Simulation summary

| formula | case | theory | remark | result |
|---|---|---|---|---|
| Cl-capped silicon (100)-(2×1) surface, one Cl on each atom of the dimers | reaction Ge2H6 → GeH2(GeH3)* + H* (opening one of the surface's Si-Si bonds), 1.18 nm² surface unit cell | optB88-vdW//r2SCAN+rVV10 | r2SCAN+rVV10 missed its lab check on barriers; a lower path may exist | energy barrier with respect to the adsorbed state 2.08 eV; TS energy relative to separated reactants 1.74 eV |
| a-SiO<sub>2</sub> surface at a coverage of 4.1 Si-CH<sub>3</sub> nm⁻² | etch step (*O)3Si(CH3) + HF(g) → (*O)3SiF + CH4(g) (HF replacing CH3), initial d(Si-O) = 1.61, 1.64, 1.66 Å and d(Si-C) = 1.84 Å at the reacting Si, 1.84 Å bond broken, cell area 1.45 nm² | HSE06-D3(BJ)//r2SCAN+rVV10 | r2SCAN+rVV10 missed its lab check on barriers; may include the release of crowding strain; one patch of a glass that a learned potential made; one site of one small amorphous model | reaction barrier measured from the adsorbed initial state 2.11 eV; barrier height relative to the separated reactants 1.71 eV; reverse barrier from the adsorbed products 3.38 eV |